DFT results

According to r2SCAN+rVV10 with HSE06 band edges, a film of tetragonal RuO2 (110) on TiO2 (110) (P42/mnm) (remark: this method failed a lab check: a barrier's change between two metals on one substrate) has an electron barrier of 1.67 eV and a hole barrier of 1.71 eV.
At the r2SCAN+rVV10 with HSE06 band edges level, I4/mcm Zr2Si(101) on P63mc AlN(10-10) (remark: this method failed a lab check: a barrier's change between two metals on one substrate) shows an electron barrier of 2.50 eV and a hole barrier of 3.14 eV.
According to r2SCAN with HSE06 band edges, MoN on GaP (110) (remark: this method failed a lab check: a barrier's change between two contacts on one III–V crystal; this method failed a lab check: a barrier's change between two nitrides or other such compounds on Si or Ge) has an electron barrier of 1.15 eV and a hole barrier of 1.09 eV.
At the r2SCAN+rVV10 with HSE06 band edges level, Fm-3m Pb(110) on R3m GeTe(11-20) (remark: this method failed a lab check: a barrier's change between two metals on one substrate) shows an electron barrier of 0.471 eV.
According to r2SCAN with HSE06 band edges, NiAs on BeTe (110) (remark: this method failed a lab check: a barrier's change between two contacts on one III–V crystal; this method failed a lab check: a barrier's change between two nitrides or other such compounds on Si or Ge) has an electron barrier of 1.58 eV and a hole barrier of 0.824 eV.
According to r2SCAN+rVV10 with HSE06 band edges, a film of tetragonal FePd (100) on tetragonal ZnGeP2 (110) (remark: this method failed a lab check: a barrier's change between two metals on one substrate) has an electron barrier of 1.10 eV and a hole barrier of 0.766 eV.
According to r2SCAN+rVV10 with HSE06 band edges, a film of hexagonal Ti5Si3 (10-10) on hexagonal AlN (10-10) (remark: this method failed a lab check: a barrier's change between two metals on one substrate) has an electron barrier of 2.39 eV and a hole barrier of 3.26 eV.
According to r2SCAN with HSE06 band edges, Zn on InAs (100) (remark: this method failed a lab check: a barrier's change between two contacts on one III–V crystal; this method failed a lab check: a barrier's change between two nitrides or other such compounds on Si or Ge) has an electron barrier of -0.396 eV and a hole barrier of 0.645 eV.
According to r2SCAN+rVV10 with HSE06 band edges, a film of tetragonal RuO2 (100) on orthorhombic AlGaN2 (100) [wurtzite (11-20)] (remark: this method failed a lab check: a barrier's change between two metals on one substrate) has an electron barrier of 2.73 eV and a hole barrier of 1.66 eV.
According to r2SCAN+rVV10 with HSE06 band edges, a film of cubic TbAs (100) on monoclinic Pb2O3 (10-1) (remark: this method failed a lab check: a barrier's change between two metals on one substrate; 4f levels left out) has an electron barrier of 0.712 eV and a hole barrier of 1.28 eV.
At the r2SCAN+rVV10 with HSE06 band edges level, a film of hexagonal AuSn (10-10) on cubic KCl (100), fit 2 (remark: this method failed a lab check: a barrier's change between two metals on one substrate) shows an electron barrier of 2.86 eV and a hole barrier of 3.74 eV.
According to r2SCAN with HSE06 band edges, Os on ZnS (001) (remark: this method failed a lab check: a barrier's change between two contacts on one III–V crystal; this method failed a lab check: a barrier's change between two nitrides or other such compounds on Si or Ge) has an electron barrier of 1.18 eV and a hole barrier of 2.18 eV.
According to r2SCAN with HSE06 band edges, Y3Si5 on Cd2SeTe (110) (remark: this method failed a lab check: a barrier's change between two contacts on one III–V crystal; this method failed a lab check: a barrier's change between two nitrides or other such compounds on Si or Ge) has an electron barrier of -0.375 eV and a hole barrier of 1.47 eV.
At the r2SCAN+rVV10 with HSE06 band edges level, a film of hexagonal Ti (10-11) on tetragonal AgInS2 (103) (remark: this method failed a lab check: a barrier's change between two metals on one substrate) shows an electron barrier of 0.0186 eV and a hole barrier of 1.44 eV.
According to r2SCAN+rVV10 with HSE06 band edges, I4/mcm W5Si3(110) on P41212 TeO2(110) (remark: this method failed a lab check: a barrier's change between two metals on one substrate) has an electron barrier of 2.57 eV and a hole barrier of 1.56 eV.
At the r2SCAN+rVV10 with HSE06 band edges level, Mo (110) deposited on Al-terminated γ-LiAlO2-type LiAlO2 (101) shows an electron barrier of 2.89 eV.
According to r2SCAN+rVV10 with HSE06 band edges, a film of cubic Au (111) on trigonal Mg3Sb2 (0001) (remark: this method failed a lab check: a barrier's change between two metals on one substrate) has an electron barrier of 0.514 eV and a hole barrier of 0.00312 eV.
At the r2SCAN+rVV10 with HSE06 band edges level, a film of tetragonal MoSi2 (001) on cubic MnO (100) (remark: this method failed a lab check: a barrier's change between two metals on one substrate) shows an electron barrier of -0.108 eV and a hole barrier of 3.12 eV.
According to r2SCAN with HSE06 band edges, TaSi2 on InAlP2(001) (remark: this method failed a lab check: a barrier's change between two contacts on one III–V crystal; this method failed a lab check: a barrier's change between two nitrides or other such compounds on Si or Ge) has an electron barrier of 1.12 eV and a hole barrier of 1.11 eV.
According to r2SCAN with HSE06 band edges, Cu on ZnSe (110) (remark: this method failed a lab check: a barrier's change between two contacts on one III–V crystal; this method failed a lab check: a barrier's change between two nitrides or other such compounds on Si or Ge) has an electron barrier of 0.959 eV and a hole barrier of 1.33 eV. In the lab, Cu on ZnSe shows a Schottky barrier for electrons of 1.1 eV (298 K, vacuum-cleaved surface, photoresponse).
According to r2SCAN+rVV10 with HSE06 band edges, a film of tetragonal In (101) on orthorhombic YScO3 (001) (remark: this method failed a lab check: a barrier's change between two metals on one substrate) has an electron barrier of 2.93 eV and a hole barrier of 3.37 eV.
According to r2SCAN+rVV10 with HSE06 band edges, a film of hexagonal WN (10-10) on tetragonal SnF4 (001) (remark: this method failed a lab check: a barrier's change between two metals on one substrate) has an electron barrier of 0.0774 eV and a hole barrier of 5.47 eV.
At the r2SCAN+rVV10 with HSE06 band edges level, Fm-3m Ir(100) on I41/a BaWO4(112), fit 4 (remark: this method failed a lab check: a barrier's change between two metals on one substrate) shows an electron barrier of 2.47 eV and a hole barrier of 3.75 eV.
At the r2SCAN+rVV10 with HSE06 band edges level, a film of hexagonal Ho (10-10) on hexagonal BeO (10-10) (remark: this method failed a lab check: a barrier's change between two metals on one substrate; 4f levels left out) shows an electron barrier of 4.16 eV and a hole barrier of 5.43 eV.
At the r2SCAN+rVV10 with HSE06 band edges level, TiN (001) deposited on TiO2 (101) (rutile type) shows an electron barrier of 0.282 eV.
According to r2SCAN+rVV10 with HSE06 band edges, monolayer antimonene on PtTe2 (remark: this method failed a lab check: a barrier's change between two contacts, against spectra) has an electron barrier of 0.882 eV and a hole barrier of 0.587 eV.
At the r2SCAN+rVV10 with HSE06 band edges level, GaTe monolayer supported on IrO2 (110) (remark: this method failed a lab check: a barrier's change between two contacts, against spectra) shows an electron barrier of 1.25 eV and a hole barrier of 0.869 eV.
According to r2SCAN+rVV10 with HSE06 band edges, CuPd (110) deposited on X2 oxyorthosilicate-type Y2SiO5 (−111) has an electron barrier of 3.26 eV.
At the r2SCAN+rVV10 with HSE06 band edges level, Ir (111) deposited on lithium niobate-type LiTaO3 (10−10) shows an electron barrier of 1.82 eV.
According to r2SCAN+rVV10 with HSE06 band edges, Fm-3m CoSi2(111) on Fm-3m NaCl(100) (remark: this method failed a lab check: a barrier's change between two metals on one substrate) has an electron barrier of 3.77 eV and a hole barrier of 2.92 eV.
According to r2SCAN with HSE06 band edges, CaSi on ZnS (110) (remark: this method failed a lab check: a barrier's change between two contacts on one III–V crystal; this method failed a lab check: a barrier's change between two nitrides or other such compounds on Si or Ge) has an electron barrier of 0.884 eV and a hole barrier of 2.47 eV.
At the r2SCAN with hybrid band edges level, amorphous Si0.8Ti0.2O1.45N0.36 on GaN (remark: a learned potential made the glass; this method failed a lab check: barrier for electrons) shows an electron barrier of 2.77 eV.